1. O vacancy with 2 added H atoms near the monoclinic HfO<sub>2</sub>(001)/amorphous SiO<sub>2</sub> interface, interface 1, 0.2 Å deep in the monoclinic HfO<sub>2</sub>: HSE (remark: one site in one model; this method missed its lab check) isotropic Hf-177 hyperfine coupling constant of the atom with the largest spin density, charge state -1 227.9 MHz